First-principles data

Task: estimate the LAK on r²SCAN geometries result for a Ga atom (bonded to 4 O; 2.67 Å from the defect) at interstitial H (charge +1; as a hydroxyl; nearest metals Ga at 2.4 Å, Zn at 2.6 Å, Ga at 2.7 Å, Ga at 2.9 Å and Zn at 3.0 Å) in a-In–Ga–Zn–O with cation ratio In:Ga:Zn = 1:3:2 (remark: such values missed their lab check; a learned potential made the glass).
Answer: C_Q(⁷¹Ga) 16.2 MHz

Task: estimate the DFT (r2SCAN) result for Co substituting for Ni at the NiAl(110)/Ta-terminated WC-type TaN(0001) coincidence interface (one solute atom per 1.51 nm², matched at 13:20 surface cells, rotated by 16.1°, TaN strained by 1.5% and -0.6%) (remark: not checked against measurements; an idealized interface, with no sites tried inside the TaN; the host has moments that may be an artifact; its electronic state is unsure; the conductor would break within itself first).
Answer: free-surface segregation energy E_seg^FS (solute on the TaN fracture surface, referenced to a substitutional site in bulk NiAl, negative if bound) 0.76 eV

Q: What does DFT (r2SCAN) give for an In atom (bonded to 5 O; to 6 O without the defect; 2.43 Å from the defect) at an O vacancy holding one H (charge +1; as H on metal; the missing O was bonded to 1 In, 1 Ga and 2 Zn; nearest metals Zn at 1.9 Å, Zn at 2.0 Å, Ga at 2.1 Å, In at 2.4 Å and In at 3.3 Å) in amorphous In-Ga-Zn oxide (In:Ga:Zn = 2:3:1) (remark: such values missed their lab check, which had only other elements; a learned potential made the glass)?
A: The ¹¹⁵In quadrupolar coupling constant C_Q is -417 MHz and the quadrupole asymmetry parameter η is 0.87.

Q: What does hybrid DFT (HSE06) give for an O atom (bonded to 3 Si at 1.71 to 1.87 Å; 2.3 Å from the defect's centre; 0.5 Å into the 4H-SiC from the interface) at a Si vacancy (charge +1; spin moment 1 μB; 2.2 Å into the 4H-SiC from the interface) in a stack of SiO2 on 4H-SiC(11-20) (remark: one small model of the interface; includes a wider rearrangement of the stack; atoms move off their sites)?
A: The IAO partial charge on O in the ground state is -0.82 e.